| formula | symmetry | functional | result |
|---|---|---|---|
| KCu2TiCl8 | P-1 | r2SCAN+U+rVV10 | calculated band gap E_g 0.28 eV |
| Sc4PdAu2Zn | R-3m | r²SCAN | width of the hyperbolic region 0.00 eV; avg. Im ε_inter for λ from 800 to 2500 nm 26 |
| Cs2CaCoCl6 | Fm-3m | r2SCAN+U+rVV10 | atomic volume 27.4 A^3/atom |
| Co3Ir | Pmmn | r²SCAN | calculated band gap E_g 0.00 eV |
| SrNiIrAs2 | I-4m2 | r²SCAN | DOS at the Fermi level 0.56 per eV per atom |
| LaMg2PtAu | I4mm | r²SCAN | bulk modulus B_0 81 GPa |
| HgSiSe3 | P-1 | r2SCAN+rVV10 | nearest-neighbour bond length d(Si–Se) 2.28 Å; nearest-neighbour bond length d(Hg–Se) 2.51 Å |
| Li2MgFeF6 | P1 | r2SCAN+U | mean Bader effective charge Q_B of Li 0.92 e; mean Bader effective charge Q_B of Mg 1.79 e; mean Bader effective charge Q_B of Fe 1.60 e; mean Bader effective charge Q_B of F -0.87 e |